{"compound": "Cd2CoO6Te", "space_group": "Fm-3m", "system": "in the CoPb2TeO6 lattice", "method": "revTPSS", "calculated E_gap [eV]": 0.0}
{"compound": "C2Mg2O3S3", "space_group": "C2", "method": "PBE0@PBE", "calculated E_gap [eV]": 4.7}
{"compound": "AlB7N6P2", "space_group": "Pm", "system": "under 0.5 GPa", "method": "PBE+D3(BJ)", "calculated E_gap [eV]": 0.0}
{"compound": "SiSn", "space_group": "P-3m1", "method": "revPBE", "calculated E_gap [eV]": 0.0}